BaF₆Si (Fm3̄m) / r2SCAN+D3(BJ) / lowest zone-centre optic mode frequency (negative when imaginary): -38.25 cm⁻¹ / direction-averaged optical dielectric constant: 1.751 / static refractive index n(0) averaged over directions: 1.323 / Δn (ne − no): 0.000
Au₃PY (I4mm) / PET-OMAD-S (machine-learned potential) / lowest zone-centre optic mode frequency (negative when imaginary): 56.18 cm⁻¹
Hf3C2F (P-3m1), on the lattice of Hf3C2N / SevenNet-0 (machine-learned potential) / lowest zone-centre optic mode frequency (negative when imaginary): 82.23 cm⁻¹
OPYZn (R3̄m), +6.75% shear strain between [1-100] and [11-20] / HISS / lowest zone-centre optic mode frequency (negative when imaginary): 89.48 cm⁻¹
As₂In₃N (P3m1) / PBEsol / lowest zone-centre optic mode frequency (negative when imaginary): 34.11 cm⁻¹
LaSeSnY (R3m) / PBEsol / lowest zone-centre optic mode frequency (negative when imaginary): 105.1 cm⁻¹ / ρph(300 K) in the ab plane: 54.74 uOhm cm / phonon-limited resistivity along the c axis at 300 K: 90.15 uOhm cm / electron-phonon interaction constant lambda: 0.289 / mean free path of electrons at 300 K: 6.400 nm
hexagonal GePd₂ (P6̄2m), -3% biaxial strain in the (0001) plane / PBEsol / lowest zone-centre optic mode frequency (negative when imaginary): 63.69 cm⁻¹
Zn2CdHgS3Se (Amm2), +0.75% biaxial strain in the (100) plane / PET-OMat-S (machine-learned potential) / lowest zone-centre optic mode frequency (negative when imaginary): 31.84 cm⁻¹